Computed values

1. Mg4Pd3Au2 (C2/m): DFT-r2SCAN electrons per atom (filled shells, Pd 4d) 9.6, band centre from the Fermi level (filled shells, Pd 4d) -2.78 eV, electrons per atom (filled shells, Au 5d) 9.8, band centre from the Fermi level (filled shells, Au 5d) -5.11 eV
2. V2O3(SO4)2 (P21/c): DFT-r2SCAN electrons per atom (filled shells, V 3d) 2.9, band centre from the valence band top (filled shells, V 3d) -3.16 eV, electrons per atom (filled shells, S 3p) 1.2, band centre from the valence band top (filled shells, S 3p) -6.13 eV, electrons per atom (filled shells, O 2p) 4.7, band centre from the valence band top (filled shells, O 2p) -2.64 eV
3. Nb2P (Pmma): DFT-r2SCAN electrons per atom (filled shells, Nb 4d) 4.3, band centre from the Fermi level (filled shells, Nb 4d) -2.86 eV, electrons per atom (filled shells, P 3p) 3.5, band centre from the Fermi level (filled shells, P 3p) -5.03 eV
4. C14H12N2NiO4 (P21/c): r2SCAN+rVV10 electrons per atom (filled shells, N 2p) 3.2, band centre from the valence band top (filled shells, N 2p) -6.75 eV, electrons per atom (filled shells, H 1s) 0.6, band centre from the valence band top (filled shells, H 1s) -6.83 eV, electrons per atom (filled shells, Ni 3d) 8.4, band centre from the valence band top (filled shells, Ni 3d) -1.60 eV
5. Mg4Pd5Al (P4/mmm): DFT-r2SCAN electrons per atom (filled shells, Pd 4d) 9.6, band centre from the Fermi level (filled shells, Pd 4d) -3.46 eV, electrons per atom (filled shells, Al 3p) 2.3, band centre from the Fermi level (filled shells, Al 3p) -3.97 eV
6. Cu7ZnAl4 (P-1): DFT-r2SCAN electrons per atom (filled shells, Cu 3d) 9.7, band centre from the Fermi level (filled shells, Cu 3d) -3.86 eV, electrons per atom (filled shells, Zn 3d) 9.9, band centre from the Fermi level (filled shells, Zn 3d) -8.10 eV, electrons per atom (filled shells, Al 3p) 2.7, band centre from the Fermi level (filled shells, Al 3p) -4.47 eV
7. K2InPuO6 (Fm-3m): r2SCAN+U electrons per atom (filled shells, Pu 6d) 1.7, band centre from the valence band top (filled shells, Pu 6d) -2.96 eV, electrons per atom (filled shells, Pu 5f) 4.7, band centre from the valence band top (filled shells, Pu 5f) -1.92 eV, electrons per atom (filled shells, O 2p) 4.7, band centre from the valence band top (filled shells, O 2p) -1.85 eV
8. ScPd6Ag (P4/mmm): DFT-r2SCAN electrons per atom (filled shells, Sc 3d) 1.6, band centre from the Fermi level (filled shells, Sc 3d) -2.66 eV, electrons per atom (filled shells, Pd 4d) 9.4, band centre from the Fermi level (filled shells, Pd 4d) -2.49 eV, electrons per atom (filled shells, Ag 4d) 9.8, band centre from the Fermi level (filled shells, Ag 4d) -4.31 eV
9. Ba7SrCu7CoO24 (R3m): DFT-r2SCAN electrons per atom (filled shells, O 2p) 5.0, band centre from the Fermi level (filled shells, O 2p) -2.03 eV
10. ordered Ge0.3125Si0.6875 (P1): DFT-r2SCAN electrons per atom (filled shells, Ge 4s) 1.3, band centre from the valence band top (filled shells, Ge 4s) -9.31 eV, electrons per atom (filled shells, Ge 4p) 2.8, band centre from the valence band top (filled shells, Ge 4p) -3.61 eV, electrons per atom (filled shells, Si 3p) 2.8, band centre from the valence band top (filled shells, Si 3p) -3.80 eV
11. Sc8CTe4S3 (R-3m): DFT-r2SCAN electrons per atom (filled shells, Sc 3d) 1.9, band centre from the Fermi level (filled shells, Sc 3d) -2.97 eV, electrons per atom (filled shells, C 2p) 3.5, band centre from the Fermi level (filled shells, C 2p) -2.90 eV, electrons per atom (filled shells, Te 5s) 1.7, band centre from the Fermi level (filled shells, Te 5s) -12.23 eV
12. ZrAlSi (Cmcm): DFT-r2SCAN electrons per atom (filled shells, Zr 4d) 3.3, band centre from the Fermi level (filled shells, Zr 4d) -2.57 eV, electrons per atom (filled shells, Al 3p) 2.1, band centre from the Fermi level (filled shells, Al 3p) -4.85 eV, electrons per atom (filled shells, Si 3p) 3.0, band centre from the Fermi level (filled shells, Si 3p) -3.85 eV
13. Ba2AgGa3Al4 (P-4m2): DFT-r2SCAN electrons per atom (filled shells, Ba 5p) 5.9, band centre from the Fermi level (filled shells, Ba 5p) -13.42 eV, electrons per atom (filled shells, Ag 4d) 9.8, band centre from the Fermi level (filled shells, Ag 4d) -5.30 eV, electrons per atom (filled shells, Ga 4s) 1.1, band centre from the Fermi level (filled shells, Ga 4s) -6.50 eV
14. K3Bi3US8 (R-3m): r2SCAN+rVV10 electrons per atom (filled shells, K 3p) 6.0, band centre from the valence band top (filled shells, K 3p) -14.10 eV, electrons per atom (filled shells, Bi 6s) 2.0, band centre from the valence band top (filled shells, Bi 6s) -10.53 eV, electrons per atom (filled shells, Bi 6p) 2.1, electrons per atom (filled shells, U 6d) 2.4
15. TlBiSnBr6 (P42nm): r2SCAN+rVV10 electrons per atom (filled shells, Sn 5s) 1.9, band centre from the valence band top (filled shells, Sn 5s) -5.30 eV, electrons per atom (filled shells, Sn 5p) 1.4, electrons per atom (filled shells, Br 4p) 5.4, band centre from the valence band top (filled shells, Br 4p) -2.38 eV
16. ThH2I2 (R-3m): r2SCAN+rVV10 electrons per atom (filled shells, Th 6d) 2.4, electrons per atom (filled shells, Th 5f) 0.7, band centre from the valence band top (filled shells, Th 5f) -1.26 eV, electrons per atom (filled shells, H 1s) 1.1, band centre from the valence band top (filled shells, H 1s) -2.95 eV, electrons per atom (filled shells, I 5p) 5.1
17. Pb2(HF2)F3 (Cmcm): r2SCAN+rVV10 electrons per atom (filled shells, Pb 6s) 1.9, band centre from the valence band top (filled shells, Pb 6s) -4.62 eV, electrons per atom (filled shells, Pb 6p) 0.7, band centre from the valence band top (filled shells, Pb 6p) -3.32 eV, electrons per atom (filled shells, H 1s) 0.3, band centre from the valence band top (filled shells, H 1s) -6.97 eV
18. C15H18F2O4 (P21): r2SCAN+rVV10 electrons per atom (filled shells, F 2p) 5.3, band centre from the valence band top (filled shells, F 2p) -5.44 eV
19. Sr5Zn2Sn (I4/mcm): DFT-r2SCAN electrons per atom (filled shells, Zn 3d) 10, band centre from the Fermi level (filled shells, Zn 3d) -7.25 eV, electrons per atom (filled shells, Sn 5s) 1.8, band centre from the Fermi level (filled shells, Sn 5s) -6.91 eV, electrons per atom (filled shells, Sn 5p) 4.4, band centre from the Fermi level (filled shells, Sn 5p) -1.44 eV
20. ZrRhGa (P63/mmc): DFT-r2SCAN electrons per atom (filled shells, Ga 4p) 2.3, band centre from the Fermi level (filled shells, Ga 4p) -2.95 eV
21. Ni5Ga3Si2 (Cmcm): DFT-r2SCAN electrons per atom (filled shells, Si 3p) 2.9, band centre from the Fermi level (filled shells, Si 3p) -4.51 eV
22. Ba6NiPdAu2 (R3): DFT-r2SCAN electrons per atom (filled shells, Au 5d) 9.8, band centre from the Fermi level (filled shells, Au 5d) -4.75 eV
23. FeCo2SnN (P4/mmm): DFT-r2SCAN electrons per atom (filled shells, Sn 5p) 3.0, band centre from the Fermi level (filled shells, Sn 5p) -4.65 eV, electrons per atom (filled shells, N 2p) 4.3, band centre from the Fermi level (filled shells, N 2p) -6.98 eV
24. Te3Se (Cmmm): r2SCAN+rVV10 electrons per atom (filled shells, Te 5s) 1.9, band centre from the Fermi level (filled shells, Te 5s) -11.61 eV, electrons per atom (filled shells, Te 5p) 3.9, band centre from the Fermi level (filled shells, Te 5p) -3.48 eV, electrons per atom (filled shells, Se 4p) 4.3, band centre from the Fermi level (filled shells, Se 4p) -3.42 eV
25. LiHCl2 (Cm): r2SCAN+rVV10 electrons per atom (filled shells, H 1s) 0.4, band centre from the valence band top (filled shells, H 1s) -4.76 eV, electrons per atom (filled shells, Cl 3p) 5.6, band centre from the valence band top (filled shells, Cl 3p) -1.11 eV
26. K2SrHgCl6 (R3): r2SCAN+rVV10 electrons per atom (filled shells, K 3p) 6.0, band centre from the valence band top (filled shells, K 3p) -11.31 eV, electrons per atom (filled shells, Hg 5d) 10, band centre from the valence band top (filled shells, Hg 5d) -4.79 eV, electrons per atom (filled shells, Cl 3p) 5.7, band centre from the valence band top (filled shells, Cl 3p) -1.11 eV
27. BaCaPtGa (Amm2): DFT-r2SCAN electrons per atom (filled shells, Ba 5p) 6.0, band centre from the Fermi level (filled shells, Ba 5p) -14.01 eV, electrons per atom (filled shells, Pt 5d) 9.3, band centre from the Fermi level (filled shells, Pt 5d) -3.26 eV, electrons per atom (filled shells, Ga 4s) 1.6, band centre from the Fermi level (filled shells, Ga 4s) -6.22 eV
28. K2Pt(CN)4Br2 (P21/c): DFT-r2SCAN electrons per atom (filled shells, N 2p) 3.6, band centre from the valence band top (filled shells, N 2p) -2.41 eV, electrons per atom (filled shells, Br 4p) 5.3, band centre from the valence band top (filled shells, Br 4p) -1.03 eV
29. C15H11CrNO3 (P-1): r2SCAN+rVV10 electrons per atom (filled shells, N 2p) 4.1, band centre from the valence band top (filled shells, N 2p) -5.98 eV, electrons per atom (filled shells, H 1s) 0.7, band centre from the valence band top (filled shells, H 1s) -6.75 eV, electrons per atom (filled shells, Cr 3d) 5.3, band centre from the valence band top (filled shells, Cr 3d) -1.40 eV
30. SrLa5Ag6 (Cmmm): DFT-r2SCAN electrons per atom (filled shells, La 5d) 2.3, band centre from the Fermi level (filled shells, La 5d) -1.67 eV, electrons per atom (filled shells, La 4f) 0.1, band centre from the Fermi level (filled shells, La 4f) -1.54 eV, electrons per atom (filled shells, Ag 4d) 9.7, band centre from the Fermi level (filled shells, Ag 4d) -5.02 eV
31. BaAgZrF7 (Pnma): DFT-r2SCAN electrons per atom (filled shells, Ag 4d) 10, band centre from the valence band top (filled shells, Ag 4d) -0.41 eV, electrons per atom (filled shells, Ba 5p) 6.0, band centre from the valence band top (filled shells, Ba 5p) -10.89 eV, electrons per atom (filled shells, Zr 4d) 1.5, band centre from the valence band top (filled shells, Zr 4d) -5.15 eV
32. MnRhPtIn (I-4m2): DFT-r2SCAN electrons per atom (filled shells, Mn 3d) 5.4, band centre from the Fermi level (filled shells, Mn 3d) -3.31 eV, electrons per atom (filled shells, Rh 4d) 8.5, band centre from the Fermi level (filled shells, Rh 4d) -2.34 eV, electrons per atom (filled shells, Pt 5d) 9.1, band centre from the Fermi level (filled shells, Pt 5d) -3.68 eV